Simulation summary

AuBi₂As (R3m) by GGA-PBEsol → density of states within about 0.4 eV of the Fermi level 0.425 states/eV per atom
Y₃PtAg₂ (P4/mmm) by MN15-L → density of states within about 0.4 eV of the Fermi level 0.835 states/eV per atom
NbVC (P3m1) by r2SCAN+SOC → density of states within about 0.4 eV of the Fermi level 0.525 states/eV per atom
Sc₄FeTe(001) slab (C2/c), 5.1 Å film by PBEsol+DMFT → largest lasting moment of a d shell in the paramagnet 0.132 μB, largest instantaneous moment of a d shell 1.712 μB, mass enhancement of the quasiparticles 1.036
V3C (Pmmn) by GGA-PBEsol → density of states within about 0.2 eV of the Fermi level 0.598 states/eV per atom, shear modulus (Hill average) 111.9 GPa, Young's modulus (Hill average) 287.5 GPa, Poisson's ratio (Hill average) 0.285, longitudinal speed of sound in a polycrystal 7.831 km/s, transverse speed of sound in a polycrystal 4.296 km/s
CaY₃Zr₂N₆(100) slab (C2/m), 14.2 Å film by r²SCAN → work function 2.52 eV
Co₄Ni(100) slab (C2/m), 7.1 Å film by vdW-DF2 → net moment 1.49 μB per atom
Cu₉ZnGa₂ (P4/mmm), V_Cu× center (site 4 of 4), 48-atom cell by HSE → density of states within about 0.4 eV of the Fermi level 0.219 states/eV per atom
TbTi₂Ga₄(101) slab (I4/mmm), 4.2 Å film by r²SCAN (remark: doubtful: the reference from which the result counts may be unsound) → surface energy 1.33 J/m²
A15 Nb₃Ge, Li_Ge center, 12.5% Li by GGA-PBEsol (remark: doubtful: the average over energy may be far from the value at the Fermi level itself, and can even change the other way) → density of states within about 0.4 eV of the Fermi level 1.113 states/eV per atom
MgMnCu₂S₄(100) slab (I4̄2m), 13.3 Å film by PET-OMat-S (machine-learned potential) → surface energy 0.65 J/m²
Sc₂TeSe(112̄0) slab (P6̄m2), 9.7 Å film by rev-vdW-DF2 (remark: doubtful: it includes the strain energy of another functional's geometry) → surface energy 0.94 J/m²
Mg4STe3 (Pmn21), Sb substituting for Mg (site 3 of 3), 1 in 16 by GGA-PBEsol → net spin moment of the cell 1 μB, largest spin moment on one atom 0.335 μB
HfPdGa2 (Pnma) by SCAN+rVV10 (remark: doubtful: it includes the strain energy of another functional's geometry) → energy of formation -0.70 eV per atom
ScMnRuSi₂(100) slab (I4̄m2), 5.8 Å film by HSE → calculated band gap 0.00 eV
IrPTe(001) slab (P2₁3), 9.0 Å film by PET-OMAD-S (machine-learned potential) → surface energy 1.17 J/m²